Calculations on the HgAl₂Te₄(100) surface [I4̄] with r2SCAN+rVV10 yield a semilocal ionisation energy of 5.89 eV and a semilocal electron affinity of 4.49 eV. With hybrid DFT (HSE06), we obtain for CrGeTe₂ [P4/mmm] a theoretical band gap of 0.0 eV. Calculations on half-Heusler YPtSb with DFT (r2SCAN) yield a formation energy of -1.4 eV per atom. Calculations on chalcopyrite CuGaSe₂ with HSE06+D3 yield a theoretical band gap of 1.6 eV. Experimentally, CuGaSe2 (I-42d) has a band gap of 1.67 eV (chalcopyrite).